Calculated properties

Calculations on NiRhAl2 (P4/mmm) with r2SCAN meta-GGA yield a C_abs/V of a small sphere in water (400–700 nm) of 22 μm²/μm³ and a C_abs/V of a small sphere in water (700–1350 nm) of 6.6 μm²/μm³.